Within rev-vdW-DF2, H-H bond scission in adsorbed H2 to give 2 H* on Ru(10-15) (remark: it probably has a faster way to split) is found to have a d_TS(H–H) of the breaking bond of 1.23 Å, a rigid-slab imaginary frequency at the first-order saddle point, given as a positive number of 717 cm^-1, a Bader charge on the adsorbate in the transition state (net) of -0.16 e and a ZPE correction to E_a,fwd of -0.06 eV. dissociative electron ionisation of an isolated HfCl3I molecule into HfCl3⁺, atomic iodine and 2 outgoing electrons was studied in ωB97M-V//ωB97X-D3(BJ) (remark: not checked against measurements), where its thermochemical threshold at 0 K equals 11.37 eV. Within RPBE//r2SCAN+rVV10, the reaction Al* + 3 F* + PMe3(g) → Al vacancy + AlF3(PMe3)(g) at a top Al atom (originally bonded to 3 F and 3 O) on fluorinated α-Al2O3(0001) with 10.2 F/nm² (for a reconstructed variant of the surface, lateral cell area 1.37 nm²) (remark: not checked against measurements; the starting site has a lower form; the surface has many rebuilt forms, and lower ones may exist) is found to have a ΔE_rxn per atom removed (overall reaction) of 1.53 eV. Within r²SCAN, S substituting for Co at the coincidence interface of Si-terminated CoSi2(111) with N-terminated wurtzite AlN(000-1) (one solute atom per 1.10 nm², with AlN strained 0.7% and 0.7% to fit a 9:13 surface-cell match at 13.9° rotation) (remark: this method missed its lab check; an idealized interface, with no sites tried inside the AlN; the conductor would break within itself first) is found to have a change in ideal work of separation per segregant atom, Rice-Wang thermodynamic model, segregant on the CoSi2 fracture surface (negative if embrittling) of -1.56 eV and a solute effect on work of separation, ΔW_sep per unit area, solute on the CoSi2 cleavage surface of -0.23 J/m². Within r2SCAN with half a core hole, an O atom (of a hydroxyl; neighbours Zn at 2.05 Å (which has 4 O), In at 2.10 Å (6 O), In at 2.54 Å (6 O); H at 0.971 Å; 0.97 Å from the defect) at interstitial H (charge +1; as a hydroxyl; nearest metals Zn at 2.2 Å, Zn at 2.5 Å, In at 2.6 Å, In at 2.7 Å and Ga at 2.9 Å) in amorphous multicomponent oxide with In, Ga and Zn cations in a mole ratio of 5:1:6 (broadening width 1 eV, energies corrected to reproduce the experimental peak in ZnO) (remark: not checked against measurements; a learned potential made the glass) is found to have an oxygen K-edge photoabsorption cross section at peak 1 of 2 of 1.12 Mb and an O K-edge XAS intensity at the top of peak 2 of 2 (as a cross section) of 1.12 Mb. Within r2SCAN-D4//PBE0-D3(BJ), the gas-phase reaction Se(iBu)2 → SeH(iBu) + Me2C=CH2 (remark: not checked against measurements) is found to have a Δ‡H at 298 K (one step) of 249.5 kJ mol⁻¹. gaseous S(OH)(OiPr) (name: hydroxo(isopropoxo)sulfur) was studied in ωB97X-D3(BJ), where its ZPE correction equals 3.120 eV. a (10-10)-cut slab of B4 (wurtzite, P63mc) AlN with 6 cationic layers and vacuum on both sides (3×2 in-plane supercell, unpassivated) was studied in r2SCAN+rVV10 (remark: not checked against measurements), where its cation interlayer distance d_1,2, counted from the surface and averaged over the two sides of the slab equals 2.614 Å, its cation interlayer distance d_2,3, counted from the surface and averaged over the two sides of the slab equals 2.675 Å and its cation interlayer distance d_3,4, counted from the surface and averaged over the two sides of the slab equals 2.682 Å.